| Crystal | Case | Method | Remark | Result |
|---|---|---|---|---|
| a-Al2O3 (7.2 OH/nm²) | reaction C3H9OSi* + H* → C3H10OSi at a full inhibitor layer of chlorotrimethylsilane (bound by SiMe3Cl + H* → SiC3H9* + HCl; 2.7 per nm²), 1.11 nm² cell | transition-state theory on rev-vdW-DF2//r2SCAN+rVV10 | r2SCAN+rVV10 missed its lab check on layers' densities and losses; one patch of a glass that a learned potential made; the slab has a lower form | log10 of the net turnover frequency in s⁻¹ at 150 °C, neglecting competing reactions 6.9; log10 of the net turnover frequency in s⁻¹ at 250 °C, neglecting competing reactions 9.1; log10 of the net turnover frequency in s⁻¹ at 350 °C, neglecting competing reactions 10.4; log10 of the net turnover frequency in s⁻¹ at 450 °C, neglecting competing reactions 11.0 |
| amorphous Si3N4 film surface with NH2 and NH site densities of 4.3 and 4.3 nm⁻², respectively | reaction N-H* + MoO2Br2 → N-MoO2Br* + HBr, 1.16 nm² cell, gas at 10 Pa | transition-state theory on HSE06-D3(BJ)//r2SCAN+rVV10 | r2SCAN+rVV10 missed its lab check on sticking probabilities; its edge-sharing tetrahedra may be unusually reactive; one patch of a glass that a learned potential made; the adsorbed by-product has given its proton to another atom; the slab has a lower form; with estimated vibrations | log10 of the net turnover frequency in s⁻¹ at 150 °C, neglecting competing reactions 1.3; log10 of the net turnover frequency in s⁻¹ at 250 °C, neglecting competing reactions 3.7; log10 of the net turnover frequency in s⁻¹ at 350 °C, neglecting competing reactions 4.1; log10 of the net turnover frequency in s⁻¹ at 450 °C, neglecting competing reactions 4.0 |
| W(110) (clean surface) | reaction Mo(CO)6 → Mo(CO)6* (between the inhibitors) at a full inhibitor layer of 2,2,6,6-tetramethyl-3,5-heptanedione (enol) (bound by Hthd → C11H19O2* + ½ H2; 1.3 per nm²), 1.48 nm² cell, gas at 10 Pa | transition-state theory on optB88-vdW//r2SCAN+rVV10 | not checked against measurements; from a constrained structure, not a true saddle; its electronic state is in doubt; the top may be a constrained point on the way into the layer; with estimated vibrations | log10 of the net turnover frequency in s⁻¹ at 150 °C, neglecting competing reactions -10.7; log10 of the net turnover frequency in s⁻¹ at 250 °C, neglecting competing reactions -9.1; log10 of the net turnover frequency in s⁻¹ at 350 °C, neglecting competing reactions -8.0 |
| a-SiO2 (4.1 OH/nm²) | reaction [C5H9O2]* + Hf(NMe2)4 → NMe2* + [C5H9O2]Hf(NMe2)3 (Hf(NMe2)4 = tetrakis(dimethylamido)hafnium) at a full inhibitor layer of pivalic acid (bound by tBuCOOH + OH* → C5H9O2* + H2O; 2.8 per nm²), 1.45 nm² cell, gas at 10 Pa | transition-state theory on HSE06-D3(BJ)//r2SCAN+rVV10 | not checked against measurements; an unconfirmed saddle; one patch of a glass that a learned potential made; the slab has a lower form; with estimated vibrations | log10 of the net turnover frequency in s⁻¹ at 150 °C, neglecting competing reactions -22.4; log10 of the net turnover frequency in s⁻¹ at 250 °C, neglecting competing reactions -19.6; log10 of the net turnover frequency in s⁻¹ at 350 °C, neglecting competing reactions -17.6 |